DFT results

When the [001]-oriented step edge on the (110) face of cubic AlRu (Pm3̄m) (unreconstructed, one layer high) is calculated with r²SCAN+rVV10 on rescaled PBEsol geometries (remark: this method missed its lab check), the step formation energy β per unit length extrapolated to infinite terrace width from 6.3–14.7 Å wide terraces is -108.1 meV/Å.
We ran LDA on rescaled PBEsol geometries on the [1̄11]-oriented step edge on the (211) face of cubic Mo (Im3̄m) (unreconstructed, one layer high) (remark: the same calculation in r2SCAN+rVV10 missed its lab check; depends on the convention for the terraces' area, here their perpendicular projection) and found that its step formation energy β per unit length extrapolated to infinite terrace width from 6.6–15.5 Å wide terraces is 71.2 meV/Å.
We ran RPBE on rescaled PBEsol geometries on the [11̄1]-oriented step edge on the (110) face of cubic W (Im3̄m) (unreconstructed, one layer high) (remark: the same calculation in r2SCAN+rVV10 missed its lab check) and found that its step formation energy β per unit length extrapolated to infinite terrace width from 6.4–14.2 Å wide terraces is 174.8 meV/Å.